Computed values

Crystal & System & Method & Remark & Result \\
\hline
amorphous In-Ga-Zn oxide (In:Ga:Zn = 4:2:3) & mean spectrum of 8 random O atoms, defect-free, quenched sample 2, 1 eV broadening, energy scale calibrated to ZnO's measured peak & LAK with a full core hole on r²SCAN geometries & not checked against measurements; a learned potential made the glass & X-ray absorption cross section at the single peak of the oxygen K edge 0.80 Mb \\
amorphous InGaZnO4 (cooled at 270 K/ps) & O atom (neighbours Zn at 1.89 Å (which has 4 O), Zn at 1.94 Å (4 O), Zn at 2.12 Å (5 O), In at 2.14 Å (5 O)), defect-free, quenched sample 4, 1 eV broadening, energy scale calibrated to ZnO's measured peak & LAK with a full core hole on r²SCAN geometries & not checked against measurements; a learned potential made the glass & X-ray absorption cross-section σ at O K-edge peak 1 of 2 0.71 Mb; cross section at the 2nd of 2 maxima in the O K-edge NEXAFS 0.91 Mb \\
amorphous-phase In2O3 & O atom (neighbours In at 2.07 Å (which has 6 O), In at 2.10 Å (6 O), In at 2.17 Å (6 O)), quenched structure 4, no defects, broadening of 1 eV, energy axis shifted so the ZnO peak matches experiment & r²SCAN with half a core hole & not checked against measurements; a learned potential made the glass & X-ray absorption cross-section σ at O K-edge peak 1 of 3 0.84 Mb; cross section at the 2nd of 3 maxima in the O K-edge NEXAFS 1.04 Mb; σ_abs at the 3rd of 3 O K-edge peaks 0.36 Mb \\